Calculated properties

Calculations on GeSiO4 in Cmmm with HSE03 yield a calculated minimum vertical band gap of 4.826 eV.
With hybrid DFT (HSE06), we obtain for an atomically thin sheet of CuGaBr4 a calculated bandgap energy of 1.7 eV.
Calculations on ZrW2N3 in Immm with MS2 yield a density of electronic states g(E) within roughly 0.2 eV on either side of the Fermi level of 0.456 states/eV per atom.
With Tersoff (force field), we obtain for CSi3 in P3m1 (+1% biaxial strain in the (0001) plane) a volume per atom of 15 Å^3/atom.
With DFT (LDA), we obtain for Li2TeO3 in Cc (biaxial ε∥ = +0.5%, (100) plane) (remark: doubtful) a hole effective mass mh* harmonically averaged over directions of 2.329 m0.
With optB88-vdW, we obtain for ZrTiNb2N4 in R3m (biaxial ε∥ = +2%, (0001) plane) a calculated bandgap energy of 0.0 eV.
Calculations on InGaTe3 in R32 with MACE-MPA-0 (machine-learned potential) yield a volume per atom of 31 Å^3/atom.
With DFT-PBEsol, we obtain for Ca3FeN3 in P6_3/m (biaxial ε∥ = +0.5%, (0001) plane) a density of electronic states g(E) within roughly 0.4 eV on either side of the Fermi level of 0.315 states/eV per atom, a maximum atom-resolved spin moment of 1.704 μ_B, a strain energy Es of 0.343 meV per atom and an avg. in-plane stress (+ = tension) of 0.853 GPa.
Calculations on InAlAsP in Pmm2 (uniaxial strain ∥ [100]: +2%) with DFT-PBEsol yield a volume per atom of 25 Å^3/atom.
With DFT-PBE, we obtain for SnSiO4 in C2 an effective mass of electrons of 0.65 m0.
Calculations on Sc2GaAlO6 in R3 with DFT (r2SCAN) yield an effective mass of electrons of 2.45 m0.
Calculations on In2Ga3N2As3 in Imm2 with DFT-PBE yield a lattice parameter a of 3.880 Å, a lattice constant b of 3.882 Å, a lattice parameter c of 26.92 Å, a volumetric mass density of 5.665 g/cm^3, a mean nearest-neighbour distance of 2.320 Å and a shortest As–neighbor distance in the first coordination shell of 2.436 Å.
With MACE-MPA-0+D3(BJ) (machine-learned potential), we obtain for SiSn in Imm2 (under biaxial strain of +2.4% in the (001) plane, other dimensions fixed) a strain energy Es of 12.21 meV per atom and an avg. in-plane stress (+ = tension) of 2.820 GPa.
Calculations on VRuO4 in Cmmm with DFT-PBE yield a volume per atom of 10 Å^3/atom.
With optB88-vdW, we obtain for SiGe in Cm (at 2 GPa) a volume per atom of 22 Å^3/atom.
Calculations on CdCuH2F2 in Cmmm with DFT-PBEsol (remark: doubtful: it includes the strain energy of another functional's geometry) yield a formation energy per atom of -0.7 eV atom⁻¹.
Calculations on SnGe2Si3N8 in Pm (biaxial ε∥ = +2.4%, (001) plane) with DFT-PBEsol yield an avg. in-plane stress (+ = tension) of 5.901 GPa.
With PET-OMat-S (machine-learned potential), we obtain for PdSi in Pmmn (constrained to the NiSi lattice) (remark: without LO-TO splitting) a maximum zone-center phonon frequency (no LO-TO splitting) of 514 cm-1.
With PET-OMat-S (machine-learned potential), we obtain for V2SnGe in Pmmm (at 4 GPa) a volume per atom of 16 Å^3/atom.
With optB86b-vdW, we obtain for an atomically thin sheet of SnGeBi4Te8 (+2% in-plane uniaxial strain perpendicular to the shortest lattice vector) (remark: doubtful: the k-points may have missed a band edge, or a crossing of bands) an ionization potential of 5.3 eV.
With SevenNet-l3i5 (machine-learned potential), we obtain for Ba3Zr2SnO9 in Cmmm a lowest optical phonon frequency at Γ (imaginary shown as negative) of 75.64 cm-1.
With GFN1-xTB (tight binding), we obtain for MgAg6Cl8 in Fm-3m an arithmetic mean of the Voigt and Reuss shear moduli of 12.72 GPa, a Young's modulus (Voigt–Reuss–Hill average) of 35.50 GPa, a c11 of 91.79 GPa, a c12 of 38.72 GPa and a c44 of 7.39 GPa.
With PET-OMAD-S (machine-learned potential), we obtain for Pb5C3Ge2 in R3m a lowest optical phonon frequency at Γ (imaginary shown as negative) of 22.32 cm-1.
With optB88-vdW, we obtain for pyrite-type SnO2 in Pa-3 (at 8 GPa) (remark: doubtful) a hole effective mass mh* harmonically averaged over directions of 2.950 m0.